Calculated properties

Cr₂MoFe₆Si₃ in No. 71
functional: r²SCAN
remark: doubtful: the cell and its end members may not have kept one structure
energy of mixing from CrFe2Si and MoFe2Si in the Fm-3m structure: 12.38 meV/atom